Simulation summary

crystal & space group & case & functional & remark & result \\
\hline
C2H6Hg & P2_1/c & - & r²SCAN+rVV10 & doubtful & directionally averaged hole effective mass (harmonic mean) 2.178 m0 \\
CaSiCl6 & Fm-3m & - & GLLB-SC & doubtful & directionally averaged hole effective mass (harmonic mean) 2.087 m0 \\
BaKSb & F-43m & - & r²SCAN & doubtful & directionally averaged hole effective mass (harmonic mean) 1.188 m0 \\
CaGeTe2 & P4/mmm & - & r²SCAN & - & directionally averaged hole effective mass (harmonic mean) 0.084 m0; modulus of rigidity (Hill average) 28.65 GPa; Young's modulus E in the Hill approximation 70.81 GPa; elastic constant C11 86.43 GPa; elastic constant C12 39.76 GPa; elastic constant C13 11.70 GPa \\
ZrSSe & Pmn2_1 & - & r²SCAN+rVV10 & - & directionally averaged hole effective mass (harmonic mean) 0.338 m0 \\
Y2S2Te & I4/mmm & - & r²SCAN+SOC & - & directionally averaged hole effective mass (harmonic mean) 0.384 m0 \\
Y3GaO6 & Cmc21 & +0.8% uniaxial strain along [100] & GGA-PBEsol & doubtful & directionally averaged hole effective mass (harmonic mean) 1.817 m0 \\
TiCaSeO6 & P-31c & - & MGGAC & - & directionally averaged hole effective mass (harmonic mean) 4.325 m0 \\